Calculated properties

1. the reaction Ir(acac)(CO)2* → Ir(CH3C(O)CC(CH3)O)(CO)2* + H* on Ir(111) precovered with 7.4 O per nm², 1.61 nm² cell, acac: acetylacetonate: harmonic transition-state theory on optB88-vdW//rev-vdW-DF2 (remark: the same calculation in rev-vdW-DF2 missed its lab check on clean surfaces' barriers; the barrier may be far too high, as the path may not begin at the reactant's lowest pose; may be too fast, as any rise to the separated fragments isn't counted) log10 of the forward rate constant in s⁻¹ at 200 °C -5.5, log10 of the forward rate constant in s⁻¹ at 300 °C -2.4, log10 of the forward rate constant in s⁻¹ at 400 °C -0.2
2. surface reaction Ru(CO)5_ads → Ru(CO)4_ads + CO_ads over Ru(0001): harmonic transition-state theory on RPBE//rev-vdW-DF2 (remark: a ligand is bound by another atom than usual; it probably has a faster way to split) log10 of the forward rate constant in s⁻¹ at 200 °C 13.0, log10 of the forward rate constant in s⁻¹ at 300 °C 13.1, log10 of the forward rate constant in s⁻¹ at 400 °C 13.1, log10 of the reverse rate constant in s⁻¹ at 300 °C, per site at unit coverages 8.6
3. cyclo[CH2CH2CH2CH2CH2CH2CH2CH]_ads → cyclo[CH2CH2CH2CH2CH2CH2CHCH]_ads + H_ads at the rhodium (100) surface: harmonic transition-state theory on rev-vdW-DF2 (remark: this method missed its lab check on barriers) log10 of the forward rate constant in s⁻¹ at 200 °C 11.2, log10 of the forward rate constant in s⁻¹ at 300 °C 11.5, log10 of the forward rate constant in s⁻¹ at 400 °C 11.7, log10 of the reverse rate constant in s⁻¹ at 300 °C, per site at unit coverages 5.2
4. CH3OH* → CH3* + OH* on Mo(110) precovered with 5.3 Cl atoms/nm², slab area 1.12 × 10⁻¹⁴ cm² per cell: harmonic transition-state theory on r2SCAN+rVV10//rev-vdW-DF2 (remark: the same calculation in rev-vdW-DF2 missed its lab check on clean surfaces' barriers; a structure isn't fully relaxed; a lower path, on which other bonds change too, may exist) log10 of the forward rate constant in s⁻¹ at 200 °C 1.8, log10 of the forward rate constant in s⁻¹ at 300 °C 3.9, log10 of the forward rate constant in s⁻¹ at 400 °C 5.4, log10 of the probability of reaction per impinging gas molecule at 300 °C, provided the layer does not block it -6.5
5. bond-breaking step that turns adsorbed CHNHC into adsorbed CHNC plus hydrogen adatom on Co/Si-terminated CoSi2(110): harmonic transition-state theory on rev-vdW-DF2 (remark: this method missed its lab check on barriers) log10 of the forward rate constant in s⁻¹ at 200 °C 8.1, log10 of the forward rate constant in s⁻¹ at 300 °C 9.0, log10 of the forward rate constant in s⁻¹ at 400 °C 9.7, log10 of the reverse rate constant in s⁻¹ at 300 °C, per site at unit coverages 9.7
6. reaction Ni(tmeda)Cl2* + H* → Ni(tmeda)Cl* + HCl* on Ni/Si-terminated NiSi(111) precovered with 2.6 H per nm², 1.54 nm² cell, tmeda: tetramethylethylenediamine: harmonic transition-state theory on RPBE//rev-vdW-DF2 (remark: an adsorbed state may be short-lived; the layer rearranges into a higher form than its reference, and a lower one may exist; may be too fast, as any rise to the separated fragments isn't counted) log10 of the forward rate constant in s⁻¹ at 200 °C, per site at unit coverages 2.8, log10 of the forward rate constant in s⁻¹ at 300 °C, per site at unit coverages 4.6, log10 of the forward rate constant in s⁻¹ at 400 °C, per site at unit coverages 5.9
7. reaction Zr(cyclo[C(CH2)CHCHCHCH])* → Zr* + cyclo[C(CH2)CHCHCHCH]* on Al-terminated D023-ZrAl3(110): harmonic transition-state theory on r2SCAN+rVV10//rev-vdW-DF2 (remark: the same calculation in rev-vdW-DF2 missed its lab check on barriers; a much lower path may exist) log10 of the forward rate constant in s⁻¹ at 200 °C -16.2, log10 of the forward rate constant in s⁻¹ at 300 °C -11.2, log10 of the forward rate constant in s⁻¹ at 400 °C -7.6, log10 of the reverse rate constant in s⁻¹ at 300 °C, per site at unit coverages 6.4
8. the reaction SiH(CH3)3* → SiH(CH3)2* + CH3* on Pt(111): harmonic transition-state theory on rev-vdW-DF2 (remark: this method missed its lab check on barriers; it probably has a faster way to split) log10 of the forward rate constant in s⁻¹ at 200 °C 2.0, log10 of the forward rate constant in s⁻¹ at 300 °C 3.7, log10 of the forward rate constant in s⁻¹ at 400 °C 4.9, log10 of the reverse rate constant in s⁻¹ at 300 °C, per site at unit coverages -4.6, log10 of the reaction probability per gas-surface collision at 300 °C -7.1